Simulation summary

When V(O)⁰ in Sr4CaMn2O6S2 [P-4m2, no. 115] (at (0, 0.5, 0.57), Wyckoff 2g, in the O-rich regime) is calculated with DFT (r2SCAN), the defect formation energy is 4.0 eV. When F on O's site in Sr2MgTeO6 [C2/m] (site 8j at 0.02 0.26 0.28) is calculated with r2SCAN with HSE06 band edges (remark: further charges may be stable), the zero-phonon line energy E_ZPL for capture of a hole by the defect with charge -1 is 3.55 eV, the Franck–Condon relaxation energy on hole trapping by the -1 charge state is 1.40 eV, the mean phonon energy of the q → q + 1 hole-capture transition with q = -1 is 62 meV, the Huang–Rhys factor S (lower bound, hole capture, q = -1) is 22.7, the classical energy barrier for hole capture by multiphonon emission at charge -1 is 0.82 eV and the luminescence peak if a centre of charge -1 captures a hole radiatively is 2.15 eV. When substitutional vanadium on the titanium site in Sm2Ti2O5S2 [I4/mmm, no. 139] is calculated with r2SCAN with HSE06 band edges (remark: 4f levels left out), the (+1/0) level relative to the valence band maximum is 0.60 eV, the (+1/0) level's depth below the conduction band minimum is 1.37 eV, the (0/-1) level relative to the valence band maximum is 1.22 eV and the (0/-1) level's depth below the conduction band minimum is 0.76 eV. We ran r2SCAN with HSE06 band edges on O(i) in stetindite (cerium(IV) orthosilicate) and found that its unpaired-electron count n_unp at a net charge of +2 is 0.00, its unpaired-electron count n_unp at a net charge of +1 is 1, its unpaired-electron count n_unp at a net charge of 0 is 0.00 and its unpaired-electron count n_unp at a net charge of -2 is 0.00. We ran r2SCAN+rVV10 with HSE06 band edges on N(Te) in Al2Te5 [C2/m, no. 12] (4i site at (0.18, 0, 0.61), under the growth conditions most favorable for the defect) and found that its formation energy with the Fermi level at midgap is 1.75 eV. When Cu vacancy in Cu2CdSnSe3S [Cm] (in the growth that favours it most) is calculated with r2SCAN with HSE06 band edges, the defect formation energy of the 0 charge state for EF at the valence band edge is 0.79 eV and the defect formation energy of the -1 charge state for EF at the valence band edge is 0.83 eV. We ran DFT (r2SCAN) on C15 ZrMo2 (111) [Fd-3m, no. 227] (terminated by 3 Mo, with Zr beneath) and found that its work function φ is 4.7 eV. When the (B(Be)–H(i)) defect complex in wurtzite beryllium monoxide is calculated with hybrid DFT (HSE06) (remark: B_Be–H_i(-4) may not be converged), the metastable (-3/-4) level relative to the valence band maximum is 8.32 eV and the metastable (-3/-4) level's depth below the conduction band minimum is 1.26 eV.